DFT results

According to r²SCAN, the niobium tungsten oxide Nb2WO8 (Cm, No. 8) has a density of 5.37 g/cm³, an energy above competing phases of 12 meV/atom and a cohesive energy of 6.63 eV/atom. At the r²SCAN+rVV10 level, Mo5NiP2 (P-4) shows a density of 9.04 g/cm³, an energy above competing phases of 28 meV/atom, a cohesive energy of 5.63 eV/atom and a states at Fermi level of 0.59 per eV per atom. At the r²SCAN+rVV10 level, the cobalt titanium molybdenum sulfide CoTiMoS6 (Pm, No. 6) shows a density of 4.26 g/cm³, an energy above competing phases of 53 meV/atom, a cohesive energy of 4.77 eV/atom and a states at Fermi level of 0.21 per eV per atom. According to r²SCAN, La3Sn intermetallic (Pm-3n, No. 223) has a density of 6.58 g/cm³, an energy above competing phases of 88 meV/atom, a cohesive energy of 4.22 eV/atom and a states at Fermi level of 0.79 per eV per atom.